Computed values

1. tetragonal InBN₂(110) surface (space group I4̄2d), 4.8 Å film: HSE06 electron affinity 3.7 eV
2. WSiC2 (space group R3m), (11-20) surface, 6.2 Å film: PBEsol electron affinity 4.7 eV
3. monoclinic Tl₂ReCl₂Br₄(001) surface (space group C2/m), 11.8 Å film: HLE16 (remark: not the ground state) electron affinity 5.9 eV
4. InAl2P2As (space group Cm), (010) surface, 10.0 Å film: HSEsol electron affinity 4.3 eV
5. La4SSe5 (space group Immm), (100) surface, 8.6 Å film: HSE06 electron affinity 3.2 eV
6. triclinic RbSb₂Se₄(110) surface (space group P1̄), 10.6 Å film: PBEsol+D3 electron affinity 3.2 eV
7. monoclinic Ag₂AuGaF₆(010) surface (space group C2/m), 12.8 Å film: HISS electron affinity 4.0 eV
8. Ra₂TeH₂, (101) thin film, about 8 Å thick (on the ordered crystal's own axes), with F for the outermost H: PBEsol electron affinity 0.9 eV
9. orthorhombic CdZn₄S₅(010) surface (space group Imm2), 9.6 Å film: SOGGA electron affinity 3.8 eV
10. rhombohedral ZrSHBr (space group R3m), free-standing 2D crystal, 1 layer: rVV10 (remark: doubtful) electron affinity 4.8 eV
11. HfO₂, (100) thin film, about 7 Å thick: WC electron affinity 2.1 eV
12. orthorhombic ScInN₂(010) surface (space group Pmc2₁), 6.1 Å film: HISS electron affinity 3.4 eV
13. monoclinic Hf₂SSe₃ (space group P2/m), free-standing 2D crystal, 1 layer: rVV10 electron affinity 5.1 eV
14. monoclinic CaScAuTe₃(010) surface (space group P2₁/m), 10.3 Å film: HSE06 electron affinity 4.0 eV
15. cubic CdHfF₆(001) surface (space group Fm3̄m), 4.2 Å film: optPBE-vdW electron affinity 5.2 eV
16. rhombohedral RbBiF₆(112̄0) surface (space group R3̄), 11.7 Å film: PBEsol electron affinity 6.6 eV
17. tetragonal Zn₃SSe₂(100) surface (space group I4̄m2), 3.9 Å film: HSE06 electron affinity 3.0 eV
18. tetragonal Na₃CoO₂(100) surface (space group P4₂/mnm), 9.3 Å film: HISS electron affinity 1.6 eV
19. PtS₂, free-standing 2D crystal: HSE06 electron affinity 4.4 eV
20. CsClF (space group I4/mmm), (110) surface, 12.0 Å film: vdW-DF2 electron affinity 2.9 eV
21. WMoTe4, Cr substituting for W in a sheet, 1 in 6: vdW-DF3-opt2 electron affinity 4.2 eV
22. tetragonal TlAlPo₂(101) surface (space group I4/mcm), 10.7 Å film: LDA electron affinity 3.9 eV
23. orthorhombic Sr₂Zn₃O₅(010) surface (space group Immm), 6.3 Å film: r²SCAN electron affinity 2.8 eV
24. MgCu2Se2 (space group R-3m), (11-20) surface, 11.7 Å film: PBEsol+D3 electron affinity 4.1 eV
25. GeSi2O6 (space group C2/c), (010) surface, 11.1 Å film: r²SCAN electron affinity 3.4 eV
26. monoclinic Al₃B₅N₅P₃ (space group Cm), free-standing 2D crystal, 2 layers: optB88-vdW (remark: doubtful: the cell may not be fully relaxed) electron affinity 4.3 eV
27. In3GaSe3S, neutral Se vacancy (site 3 of 3) in a sheet, 32-atom cell: HSE06 (remark: doubtful) electron affinity 4.2 eV
28. MgVO3 (space group Cmcm), (010) surface, 10.1 Å film: LDA electron affinity 3.9 eV
29. tetragonal RuNbO₄(100) surface (space group P4̄2₁m), 9.6 Å film: HSE06 (remark: doubtful) electron affinity 6.2 eV
30. β-KBH₄(001) surface, 6.5 Å film: LDA electron affinity 1.2 eV
31. Ba4PbAt4, (001) film, about 11 Å thick (on the ordered crystal's own axes), with Cl for the outermost At: r²SCAN electron affinity 1.8 eV
32. La₃CuO₆, (110) thin film, about 10 Å thick (on the ordered crystal's own axes), with Se for the outermost O: LDA electron affinity 5.3 eV